Simulation summary

formula & space group & case & functional & remark & result \\
\hline
clean Si(001)-(2×1) with a top layer of Ge & - & reaction P (second layer) + Ge (top layer) → P (top layer) + Ge (second layer) (direct exchange between the top two layers; the two bonded atoms swap places directly, with no adatom or vacancy to help), in-plane supercell area 2.36 nm² & rev-vdW-DF2//r2SCAN+rVV10 & not checked against measurements & energy change of the reaction -0.01 eV \\
CaGa2 & P63/mmc & r2SCAN structure & PBEsol & - & ρ₀λ product along a (constant mean free path approximation) 46.8 ×10⁻¹⁶ Ω m²; product of bulk resistivity and electron mean free path for current along c, with constant mean free path 102 ×10⁻¹⁶ Ω m²; resistivity-mean free path product ρλ in the constant-λ approximation (from the orientationally averaged conductivity) 57.1 ×10⁻¹⁶ Ω m² \\
diamond(111), with one H on each top C atom & - & band of the bend of CH bonded to three C (mixed with the motion of the slab's own bonds; 10 modes per cell) at the reacting site before the step C-H* + MoO2Cl2 → C-MoO2Cl* + HCl, 0.9 nm² cell & rev-vdW-DF2 & - & harmonic vibrational frequency (intensity-weighted average) 1218 cm^-1 \\
Mo((CH3)3CN)2(N(CH3)2)2(NH2) adsorbed on Mo/N-terminated β-Mo2N(001) & - & - & RPBE//rev-vdW-DF2 & the same calculation in rev-vdW-DF2 missed its lab check & formation energy taking Mo(s), CH$_{4}$(g), NH$_{3}$(g) and H$_{2}$(g) as the reference states 12.66 eV \\
(001)-oriented TiO$_{2}$/SnO$_{2}$ superlattice in the rutile structure & - & 5 and 1 cation planes in turn, stress-free, space group Cmcm, the ideal rutile cell's axes a ≤ b & LDA & not checked against measurements; the rutile cell can't hold a distortion that may lower it & lattice parameter a 4.584 Å; b-axis length 4.584 Å; lattice parameter c 2.966 Å; unit-cell volume per formula unit (V/Z) 31.16 Å³ \\
free-standing HfO$_{2}$ slab (parent phase: monoclinic P21/c, orientation: (010), cation layers: 6) & - & NH$_{3}$ coverage of 2 per 26 Å² on each side & r2SCAN+rVV10 & not checked against measurements & longitudinal surface stress along the 5.09 Å edge of the surface cell (negative if compressive) -1.31 N/m; surface stress f$_{⊥}$ (perpendicular to the 5.09 Å cell edge, positive for tension) 0.04 N/m; absolute value of the shear surface stress τ$_{xy}$ with x parallel to the 5.09 Å lattice vector 0.12 N/m \\
gas-phase DEA channel SiF$_{2}$(OH)$_{2}$ + e⁻ → SiF$_{2}$(OH) + OH⁻ & - & - & B2GP-PLYP-D3(BJ)//ωB97X-D3(BJ) & not checked against measurements & E$_{th}$ (thermochemical, 0 K) 4.13 eV \\
amorphous SiO2 with 4.1 Si-CH3 per nm² & - & C atom (in a molecule with no bond to the surface; bonded to 3 C) of intact adsorbed benzaldehyde, coverage 0.69 per nm² & r2SCAN ΔSCF on r2SCAN+rVV10 geometries & not checked against measurements; one small patch, and a learned potential made the glass; at best metastable, as a reacted form is lower & core-level C 1s binding-energy shift (relative to C bonded to 3 C in gaseous benzaldehyde) -1.07 eV; initial-state part of the C 1s shift (relative to C bonded to 3 C in gaseous benzaldehyde) -0.19 eV; final-state (screening) part of the C 1s shift (relative to C bonded to 3 C in gaseous benzaldehyde) -0.88 eV \\
otherwise H-covered Si(001)-2×1 with unrebonded SB steps & - & reaction SiH3* + H* → SiH2* + H2(g) (elimination from an adsorbed fragment; the group's H leaves with the other site's H) at two neighbouring atoms of a step's edge (Si-SiH3 and Si-H), 4.73 nm² cell & r2SCAN+rVV10 & - & R(H-H) in the transition-state geometry, new bond 0.79 Å; R(Si-H) in the transition-state geometry, shorter of the two bonds broken 2.25 Å; TS bond length of the longer of the two Si–H bonds that are cleaved 2.28 Å; minimum possible magnitude of the imaginary frequency at the saddle point 399 cm^-1 \\
non-crystalline In–Ga–Zn oxide with [In]:[Ga]:[Zn] = 1:3:2 & - & O atom (bonded to 2 Ga and 2 Zn; to 2 Ga and 1 Zn without the defect; 3.04 Å from the defect) at an O vacancy (charge 0; the missing O was bonded to 1 In and 2 Ga; nearest metals Ga at 1.5 Å, Ga at 1.6 Å, In at 2.7 Å, Zn at 3.3 Å and In at 3.5 Å) & HSE06 on r2SCAN geometries & such values missed their lab check; a learned potential made the glass & ¹⁷O quadrupole coupling C_Q (eQV_zz/h) 3.70 MHz \\
baddeleyite (zirconium oxide) & - & Zr-site Fe, Q = 0, S = 2, ~C1 & PBEsol on HSE06 geometries & the ground state is unsure & net unpaired spin on all iron atoms combined 3.27 electrons; net unpaired spin on all oxygen atoms combined 0.67 electrons; net unpaired spin on all zirconium atoms combined 0.06 electrons \\
bare Ru(0001) & - & reaction SiH2(NEt2)2 → SiH2(NEt2)2* (between the inhibitors; SiH2(NEt2)2 = bis(diethylamino)silane) at a full inhibitor layer of (dimethylamino)trimethylsilane (bound by SiMe3(NMe2) → SiC5H14N* + ½ H2; 1.9 per nm²), 1.57 nm² cell & optB88-vdW//r2SCAN+rVV10 & not checked against measurements; the inhibitors move aside, over an unknown barrier; the top may be a constrained point on the way into the layer & apparent activation energy relative to the separated reactants -0.30 eV; E$_{a}$ from the adsorbed state 0.40 eV \\